PET-OMat-S (machine-learned potential) run on Mn4FePtNi4 (space group P4mm), -0.8% (001) biaxial strain (remark: doubtful: it relaxed to a cell whose proportions differ from the given one's by over 8%) finished: total energy per atom referenced to zero strain = 0.039 meV/atom, mean in-plane normal stress in the tension-positive convention = -0.083 GPa
GW (G₀W₀@HSE06) run on ScGe2SbTe5 (space group P3m1) finished: calculated E_g^dir = 0.690 eV
LDA (VWN) run on Cu5Co3PtNi (space group P4mm) finished: density of states within about 0.2 eV of the Fermi energy = 1.111 states/eV per atom, spin polarization near the Fermi level = -64.79 %, largest atomic spin magnetic moment = 1.621 Bohr magnetons
PET-MAD-S 1.6 (machine-learned potential) run on Pb3Sn2HgTe6 (space group C2/m) finished: bulk modulus B = 39 GPa
optB88-vdW run on IrGa4Al (space group I4/mcm), -3.6% (001) biaxial strain (remark: doubtful: the average over energy may be far from the value at the Fermi level itself, and can even change the other way) finished: density of states within about 0.4 eV of the Fermi energy = 0.373 states/eV per atom
HSE06 run on monoclinic tungstia (space group P2_1/c) finished: effective mass of electrons = 0.44 m_0; vs experimental value: electron mass 0.9 m_e (298 K, approximate value)
PBEsol run on BaLaAlS4 (space group P2_1/m) finished: calculated E_g^dir = 1.771 eV
r²SCAN+D3(BJ) run on Al4TeSeS2 (space group P1) finished: harmonic average of the effective mass of holes over crystal directions = 0.699 m_0
RPA@r²SCAN run on TaPdCuIn (space group F-43m) finished: enthalpy of formation = -0.1 eV atom⁻¹
PET-OMat-S (machine-learned potential) run on YCo2Ga2 (space group I4/mmm) finished: isotropic shear modulus μ (Hill approximation) = 43.39 GPa, polycrystalline Young's modulus (Hill) = 115.2 GPa, stiffness matrix element C11 = 161.3 GPa, stiffness matrix element C12 = 78.13 GPa, stiffness matrix element C13 = 91.76 GPa, stiffness matrix element C33 = 159.1 GPa
r2SCAN run on Fe2Ni3Ge (space group P-3m1) finished: atomic volume = 12 Å³ per atom
WC run on B2NP (space group Pmn2_1) finished: atomic volume = 9 Å³ per atom
r²SCAN+D3(BJ) run on C10H20N6NiO8S2 (space group P-1), at a pressure of 0.5 GPa finished: lowest zone-center optical phonon frequency (negative if imaginary) = 70.78 cm^-1
RS-DDH run on PbS (lead monosulfide) (space group Cmcm), at a pressure of 4 GPa (remark: doubtful) finished: k (589 nm) = 0.639
PET-MAD-S 1.6 (machine-learned potential) run on Cs4Ca2Cl4IBr3 (space group Amm2) finished: atomic volume = 39 Å³ per atom
MS-B86bl run on MgZnSe2 (space group I-42d) finished: calculated E_g^dir = 2.378 eV